DFT results

Sc2InAlN4 (R-3m) by DFT (PBEsol) -> m$_{h}$* (harmonic average over directions) 0.628 m_0, Hill-averaged shear modulus G$_{H}$ 123.6 GPa, Hill Young's modulus E$_{H}$ 310.8 GPa, elastic stiffness coefficient c$_{11}$ 407.3 GPa, elastic stiffness coefficient c$_{12}$ 134.3 GPa
CuGaSe$_{2}$ (CGSe) (P3m1) by r2SCAN+SOC -> N(E) within ~0.2 eV of E$_{F}$ 0.131 states/eV per atom
Ba$_{3}$Cd$_{3}$SbAs$_{2}$H$_{3}$ (R3), same cell size and shape as Ba$_{3}$Mg$_{3}$SbAs$_{2}$H$_{3}$ by HSEsol -> calculated band gap E$_{g}$ 1.72 eV
Na$_{2}$CuPS$_{4}$ (I$\bar{4}$2m) by GW (G0W0 from HSE06) -> calculated smallest direct gap 3.394 eV
GaPSSe$_{3}$ (P1) by DFT (r2SCAN) -> longest Se–X distance (X = first-shell neighbor) 2.428 angstrom
Hf$_{2}$BTe (R$\bar{3}$m) by HSE12s (remark: without LO-TO splitting) -> ω$_{max}$(Γ) 546 cm^-1
In$_{4}$C$_{3}$ (R$\bar{3}$m) by MACE-MPA-0 (machine-learned potential) -> K$_{0}$ 60 GPa
Nb$_{2}$PbC (P6$_{3}$/mmc) by hybrid DFT (HSE06) -> lowest ω$_{opt}$(Γ) (< 0 if imaginary) 51.43 cm^-1